Calculated properties

When a substrate-free Hf0.5Zr0.5O2 film with a thickness of 4 cation layers, cut parallel to the (001) plane of the polar Pca21 crystal (polar axis c, Hf and Zr in alternate planes, with 1 × (F⁻ added on the positive face and O replaced by F on the negative face) per 26 Å² cell) is calculated with r²SCAN+rVV10 (remark: the same calculation in HSE06 missed its lab check; the k-mesh can miss a band edge), the bulk-referenced IP on the positive side of the polarization is 6.93 eV and the ionisation energy from the bulk band edge (polarisation's negative face) is 7.94 eV.